Within DFT-PBEsol, the band of the antisymmetric Hf-O stretch of O bonded to three Hf (mixed with the bend of OH bonded to three Hf; skeletal bend at Hf bonded to three Cl and three O; the 2nd highest in wavenumber of 3 such; one mode per cell) at the reacting site after the step O-H* + HfCl4 → O-HfCl3* + HCl on hydroxylated monoclinic HfO2(001), with 7.6 bridging OH per nm² (1.1 nm² cell) (remark: not checked against measurements; the product may have lower forms; less sure, as it couples to atoms that were held) is found to have an IIR per cell (E ⊥ surface) of 1.2 km/mol.

Within PBE0-D3(BJ), gaseous [Li(NH2)]2 is found to have a permanent dipole moment of 0.00 D, a highest occupied molecular orbital (HOMO) energy of -5.73 eV, a calculated HOMO/LUMO gap, ΔEH-L of 5.21 eV, a ZPVE of 136.8 kJ/mol, a standard absolute molar entropy, 298 K of 289 J/(mol K) and a harmonic frequency of the strongest IR band of 559 cm^-1.

A Ga atom (bonded to 4 O; 2.42 Å from the defect) at interstitial H (charge -1; as a hydroxyl; nearest metals Ga at 2.4 Å, In at 2.6 Å, Ga at 2.7 Å, Zn at 2.8 Å and In at 3.3 Å) in amorphous-phase InGaZnO₄ was studied in LAK on r2SCAN geometries (remark: such values missed their lab check; a learned potential made the glass; it may ionize in a larger cell; metals trap two of the electrons, and in HSE06 such forms are almost never as stable as charge +1), where its ⁷¹Ga quadrupole coupling constant (C_Q) equals -19.7 MHz.

Within PBE0-D3(BJ) on r2SCAN+rVV10 geometries, one H2 molecule in amorphous SiC:H dielectric whose H atomic fraction is 42% (represented by Si₄₀C₄₄H₆₀) (at one cell's bottleneck, centred 1.78 Å from the nearest atom of the undisturbed glass, closest contact H to H 1.68 Å) (remark: not checked against measurements; the glass is a bond-switching model) is found to have an activation energy of permeability (peak of the lowest-barrier path across the glass, gas-phase reference) of 0.33 eV and a diffusion barrier (highest point on the lowest-barrier path through the glass, relative to the lowest-energy site) of 0.44 eV.

the surface step CH₂CH(CH)O* + O* → CH₂CH(C)O* + OH* on the (321) face of molybdenum was studied in optB88-vdW//rev-vdW-DF2 (remark: not checked against measurements), where its reaction energy with each species adsorbed separately equals 0.13 eV.

gaseous Pt(PMe3) (name: (trimethylphosphine)platinum) was studied in CCSD(T)//ωB97X-D3(BJ) (remark: not checked against measurements; more diffuse functions might bind the anion more), where its electron affinity (adiabatic) equals 0.27 eV and its vertical detachment energy (VDE) of the anion equals 0.34 eV.

the aqueous equilibrium [NbO(OH)3(H2O)2] + C4H6O6 ⇌ [Nb(C4H4O6)(OH)3(H2O)] + 2 H2O (ligand, in any protonation state: L-tartrate) was studied in r2SCAN-D4/SMD//B3LYP-D4 with 12 explicit outer waters (remark: not checked against measurements, and ωB97M-V/SMD's mean absolute error on binding constants is 1.8 log units), where its decadic logarithm of Keq at 25 °C equals 7.0.

Within r2SCAN ΔSCF, a Ge-for-Hf substitution (Ge_Hf) in ordered Hf₀.₅Zr₀.₅O₂ [Pc, #7] (polar orthorhombic phase, Hf and Zr in alternate (001) planes, charge 0, atom: Hf with 7 O at 2.01 to 2.30 Å, 3.7 Å from the defect) (remark: such values missed their lab check, which had only other elements; the frozen core may make Hf's shifts 10 to 20% too large) is found to have a Hf 4f core-level shift (CLS) referenced to the ideal bulk crystal of -0.28 eV, an initial-state Hf 4f binding-energy shift with respect to the pristine crystal of -0.30 eV and a final-state term of the Hf 4f CLS (referenced to the defect-free bulk) of 0.02 eV.

Within HISS + one-dimensional multiphonon theory with HSE06 coupling, a Ga-for-P substitution (Ga_P) in ZB InP (net spin 1 μB at charge -1 and 0 μB at charge -2) (remark: other routes probably dominate; such values missed their lab check badly, and real capture can be far faster) is found to have an electron capture cross section by direct multiphonon emission at room temperature for the defect in charge state -1 of 9.2e-18 cm².

A Ru atom (in a molecule with no bond to the surface; bonded to 8 C) of intact adsorbed RuCpEt(CO)2 on amorphous SiO2 with 4.1 OH per nm² (coverage 0.69 per nm²) was studied in PBEsol ΔSCF on r2SCAN+rVV10 geometries (remark: its lab check passed, but had no case like this; one small patch, and a learned potential made the glass; the surface is metastable, as it has a lower form; its calibration, in a metal, may not carry over; less sure for a transition metal in a compound), where its Ru 3d5/2 core ionization energy (relative to the vacuum level of the surface with no adsorbate, calibrated using one experimental peak) equals 286.63 eV.

When V3B2 (P4/mbm) is measured, the formation enthalpy is -303.76 kJ/mol (298 K). V3B2 [P4/mbm] was studied in RPBE//rev-vdW-DF2 (remark: not checked against measurements), where its E_f equals -0.72 eV atom⁻¹.

atomic N on the Al-terminated RuAl(100) surface (1.4 N atoms/nm², most stable site) was studied in BEEF-vdW on rescaled rev-vdW-DF2 geometries (remark: the same calculation in rev-vdW-DF2 missed its lab check on pure metals), where its N adsorbate formation energy relative to NH₃(g) less 3/2 H₂(g) (negative means exothermic) equals 0.32 eV.